LC-ωPBE-D3(BJ)/SMD//B3LYP-D4 gives Si-Sn bond breaking by HF2⁻(aq) in SiGeSn modeled as a SiH2(OH)-SnH3 cluster (3 further explicit waters, etchant at 1 mol/L, associative path) (remark: this method missed its lab check) a free energy of TS5 (2 H transfers) relative to isolated reactants at 25 °C of 27.3 kJ/mol and a free energy of the product complex with respect to the isolated reactants at 25 °C of -78.5 kJ/mol.
LC-ωPBE-D3(BJ)/SMD//B3LYP-D4 gives aqueous-phase Si–N bond cleavage by H2O, assisted by H3PO4, at the SiF2-NH linkage of the ring SiF2NH(SiH2NH)3 (cluster model of silicon nitride) (3 further explicit waters, etchant at 1 mol/L, associative path) (remark: this method missed its lab check; in ωB97M-V/SMD it lies below a neighboring minimum, so is no barrier from that side) a free energy of TS5 (2 H transfers) relative to isolated reactants at 25 °C of -29.7 kJ/mol and a Gibbs energy of the sixth transition state relative to the separated reactants (3 H transfers, 25 °C) of -1.3 kJ/mol.
ωB97M-V/C-PCM//B3LYP-D4 predicts that the aqueous-phase attack of H2O on the oxide of SiGe (modeled by the Ge(OH)F2-OSiH3 cluster) with rupture of the Ge–O bond (3 further explicit waters, in pure water, associative path) (remark: this method missed its lab check) has a free-energy difference at 25 °C (fifth transition state, with Ge–O cleavage, minus separated reactants) of 13.0 kJ/mol and a free energy of the product complex with respect to the isolated reactants at 25 °C of 8.8 kJ/mol.